Computed values

1. theta-aluminium oxide, Mg–vacancy defect pair (Mg_Al–V_Al): r²SCAN (remark: Mg_Al–v_Al(-3) may not be converged; Mg_Al–v_Al(-4) may not be converged; Mg_Al–v_Al can rearrange into a lower defect) charge-state transition level (3-/4-) referenced to the VBM 1.96 eV
2. Hf2ZrPt4Sb4 (space group I-42m, no. 121), substitutional Te on the Sb site (Te_Sb), site 4c at 0 0.5 0: r²SCAN with HSE06 band edges (remark: further charges may be stable) charge-state transition level (1+/0) referenced to the VBM 1.44 eV, donor ionization energy (1+/0) 0.03 eV
3. β-Ga2O3 (space group C2/m), Ca on Ga's site next to Mg on Ga's site: PBE0 (remark: the host may rearrange around Ca_Ga–Mg_Ga(+1)) charge-state transition level (1+/0) referenced to the VBM 1.05 eV
4. BaMgTe2O7 (space group Ama2, no. 40), substitutional C on the O site (C_O), site 4b at 0.25 0.49 0.96: r²SCAN with HSE06 band edges (remark: further charges may be stable) charge-state transition level (4+/2+) referenced to the VBM 1.82 eV, charge-state transition level (4+/2+) under the CBM 2.00 eV, charge-state transition level (2+/0) referenced to the VBM 2.32 eV, charge-state transition level (2+/0) under the CBM 1.49 eV
5. hexagonal lanthanum(III) oxide (space group P-3m1, no. 164), substitutional C on the La site (C_La): r²SCAN (remark: C_La(-3) can rearrange into a lower defect; C_La can rearrange into a lower defect; the host may rearrange around C_La(-4); the host may rearrange around C_La(-3)) charge-state transition level (3-/4-) referenced to the VBM 3.30 eV
6. Zn2MoO4(TeO3) (space group P21, no. 4), H interstitial defect (H_i): HSE (remark: further charges may be stable) charge-state transition level (1+/1-) referenced to the VBM 3.99 eV, charge-state transition level (1+/1-) under the CBM 0.80 eV
7. Cu2InGaS4 (space group I-4), Sn on In's site: DD-RSH-CAM charge-state transition level (1+/0) referenced to the VBM 1.80 eV, donor ionization energy (1+/0) 0.43 eV, acceptor ionization energy (0/1-) 2.04 eV, charge-state transition level (0/1-) under the CBM 0.19 eV
8. FeSi4P4 (space group P1), S on P's site, site 1a at 0.16 0.01 0.31: r²SCAN with HSE06 band edges charge-state transition level (1+/0) referenced to the VBM 1.83 eV, donor ionization energy (1+/0) 0.04 eV
9. monoclinic zirconium oxide, Ca–Y defect pair (Ca_Zr–Y_Zr): PBE0 (remark: the host may rearrange around Ca_Zr–Y_Zr(-1)) charge-state transition level (1-/3-) referenced to the VBM 2.00 eV
10. baddeleyite-type hafnium dioxide, C–In defect pair (C_O–In_Hf): r²SCAN (remark: the host may rearrange around C_O–In_Hf(+2)) charge-state transition level (3+/2+) referenced to the VBM 1.83 eV, charge-state transition level (2+/0) referenced to the VBM 2.31 eV
11. ceria (cerium(IV) oxide) (space group Fm-3m, no. 225), O vacancy (V_O): HSE (remark: a lower state of v_O(+1) may be missing) charge-state transition level (2+/1+) referenced to the VBM 2.85 eV, charge-state transition level (2+/1+) under the CBM 0.67 eV
12. Sr6TiO8 (space group Fm-3m, no. 225), substitutional Cl on the O site (Cl_O), site 24e at 0.2 0 0: r²SCAN with HSE06 band edges (remark: further charges may be stable) charge-state transition level (1+/0) referenced to the VBM 3.68 eV, donor ionization energy (1+/0) 1.07 eV
13. 2H-tungsten disulphide, O–vacancy defect pair (O_S–V_W): r²SCAN (remark: O_S–v_W(-3) may not be converged) charge-state transition level (2-/3-) referenced to the VBM 1.18 eV
14. In4Sn3O12 (space group P1, no. 1), substitutional Mg on the In site (Mg_In), site 1a at 0.53 0.29 0.18: HSE acceptor ionization energy (0/1-) 0.92 eV, charge-state transition level (0/1-) under the CBM 1.82 eV
15. hafnium disulphide (HfS2) (space group P63/mmc, no. 194), substitutional Al on the Hf site (Al_Hf): r²SCAN+rVV10 with HSE06 band edges acceptor ionization energy (0/1-) 0.41 eV, charge-state transition level (0/1-) under the CBM 1.47 eV
16. scandium sesquisulfide (Sc2S3) (space group P-1, no. 2), substitutional Mg on the Sc site (Mg_Sc), site 2i at 0.33 0.75 0.75: HSE acceptor ionization energy (0/1-) 0.02 eV, charge-state transition level (0/1-) under the CBM 2.21 eV
17. Cu2Ga2SeS3 (space group C2, no. 5), substitutional F on the S site (F_S), site 4c at 0.25 0.24 0.25: HSE charge-state transition level (1+/1-) referenced to the VBM 1.32 eV, charge-state transition level (1+/1-) under the CBM 0.61 eV
18. BaTi5O11 (space group P21/c), interstitial O: HSE charge-state transition level (0/2-) referenced to the VBM 2.70 eV, charge-state transition level (0/2-) under the CBM 1.66 eV
19. LaTa3O9 (space group Pnma, no. 62), substitutional Cl on the O site (Cl_O), site 4c at 0.44 0.25 0.52: HSE charge-state transition level (1+/1-) referenced to the VBM 3.86 eV, charge-state transition level (1+/1-) under the CBM 0.44 eV
20. 3R-molybdenum(IV) selenide (space group R3m, no. 160), substitutional F on the Se site (F_Se), site 3a at 0 0 0.25: DD-RSH-CAM charge-state transition level (1+/0) referenced to the VBM 0.66 eV, donor ionization energy (1+/0) 0.71 eV
21. LaZnSbO (space group P4/nmm, no. 129), La-on-Zn antisite (La_Zn): HSE charge-state transition level (1+/0) referenced to the VBM 0.58 eV, donor ionization energy (1+/0) 0.00 eV
22. BZO (BaZrO3) (space group R-3c, no. 167), substitutional Dy on the Ba site (Dy_Ba): r²SCAN with HSE06 band edges (remark: further charges may be stable; 4f levels left out) charge-state transition level (1+/0) referenced to the VBM 4.70 eV, donor ionization energy (1+/0) 0.00 eV
23. MgZnTe2 (space group P-4m2), Tb on Zn's site: r²SCAN+rVV10 with HSE06 band edges (remark: further charges may be stable; 4f levels left out) charge-state transition level (1+/0) referenced to the VBM 2.32 eV, donor ionization energy (1+/0) 0.23 eV
24. B1 magnesia, B–F defect pair (B_Mg–F_O): HSE (remark: B_Mg–F_O can rearrange into a lower defect) charge-state transition level (2+/1+) referenced to the VBM 5.20 eV, charge-state transition level (2+/1+) under the CBM 1.34 eV, charge-state transition level (1+/0) referenced to the VBM 5.53 eV, donor ionization energy (1+/0) 1.01 eV, acceptor ionization energy (0/1-) 6.18 eV, charge-state transition level (0/1-) under the CBM 0.36 eV
25. forsterite (dimagnesium silicate), substitutional N on the O site (N_O), site 4c at 0.41 0.25 0.27: r²SCAN with HSE06 band edges charge-state transition level (1+/0) referenced to the VBM 1.08 eV, donor ionization energy (1+/0) 5.61 eV, acceptor ionization energy (0/1-) 2.87 eV, charge-state transition level (0/1-) under the CBM 3.83 eV
26. monoclinic rubidium tantalate, substitutional Ti on the Ta site (Ti_Ta), site 4h at 0 0.19 0.5: HSE charge-state transition level (1-/2-) referenced to the VBM 4.66 eV, charge-state transition level (1-/2-) under the CBM 0.47 eV
27. BiSnSbO6 (space group P312), W on Sb's site: HSE (remark: further charges may be stable) charge-state transition level (1+/0) referenced to the VBM 2.51 eV, donor ionization energy (1+/0) 0.94 eV, acceptor ionization energy (0/1-) 3.12 eV, charge-state transition level (0/1-) under the CBM 0.33 eV
28. Mg2HgZnS4 (space group I-42m), Mg vacancy: HSE charge-state transition level (4+/2+) referenced to the VBM 0.34 eV, charge-state transition level (4+/2+) under the CBM 2.44 eV, charge-state transition level (2+/0) referenced to the VBM 1.02 eV, charge-state transition level (2+/0) under the CBM 1.77 eV, charge-state transition level (0/2-) referenced to the VBM 1.44 eV, charge-state transition level (0/2-) under the CBM 1.34 eV
29. Zn3SeS2 (space group Cc), S vacancy, site 4a at 0.39 0.25 0.63: r²SCAN with HSE06 band edges (remark: further charges may be stable) charge-state transition level (2+/0) referenced to the VBM 1.52 eV, charge-state transition level (2+/0) under the CBM 1.46 eV, charge-state transition level (0/2-) referenced to the VBM 2.52 eV, charge-state transition level (0/2-) under the CBM 0.47 eV
30. rutile stannic oxide (space group P42/mnm, no. 136), F–Sb defect pair (F_O–Sb_Sn): r²SCAN (remark: at or just beyond a band edge in HSE06) charge-state transition level (2+/0) referenced to the VBM 2.01 eV
31. YBS3O12 (space group C2/c, no. 15), O self-interstitial (O_i): DD-RSH-CAM charge-state transition level (2+/1+) referenced to the VBM 0.53 eV, charge-state transition level (2+/1+) under the CBM 10.07 eV, charge-state transition level (1+/0) referenced to the VBM 3.23 eV, donor ionization energy (1+/0) 7.36 eV, acceptor ionization energy (0/1-) 5.85 eV, charge-state transition level (0/1-) under the CBM 4.75 eV
32. Cd2GeSiP4 (space group I-4, no. 82), substitutional As on the Si site (As_Si): HSE charge-state transition level (1+/0) referenced to the VBM 1.52 eV, donor ionization energy (1+/0) 0.56 eV, acceptor ionization energy (0/1-) 1.71 eV, charge-state transition level (0/1-) under the CBM 0.37 eV